DFT results

Compound & System & Method & Remark & Segregation energy from the film's middle (negative if favorable) [eV per La] \\
\hline
free-standing (001) slab of monoclinic (P21/c) Hf$_{0.5}$Zr$_{0.5}$O$_{2}$ with 6 cation layers & 2×1 lateral cell, Hf and Zr alternating plane by plane, bare surfaces, 2 La on Hf sites and 1 O vacancy per 53 Å² cell, dopants at the outermost cation layer, face with the lower vacuum level before doping & r2SCAN on r2SCAN+rVV10 geometries & the same calculation in r2SCAN+rVV10 missed its lab check; includes a lasting rearrangement of the host & -1.267 \\
free-standing (001) slab of antipolar orthorhombic (Pbca) ZrO$_{2}$ with 6 cation layers & indexed to 10.1 Å × 5.3 Å × 5.1 Å, uncovered surfaces, 1 La for Zr and 1 H_i per 53 Å² of cell area, dopants in the outermost cation layer & PBEsol on r2SCAN+rVV10 geometries & the same calculation in r2SCAN+rVV10 missed its lab check; includes a lasting rearrangement of the host; includes a rearrangement of a face with the dopants in the middle & -2.254 \\
a free-standing (0001) film of 7 cation layers cut from α (corundum, R-3c) Al2O3 & indexed on a 4.8 × 4.8 × 13.0 Å cell, 2×2 cell, bare, doped with 1 La for Al per 78 Å² cell, dopants in the second cation layer & LDA on r2SCAN+rVV10 geometries & the same calculation in r2SCAN+rVV10 missed its lab check & -0.867 \\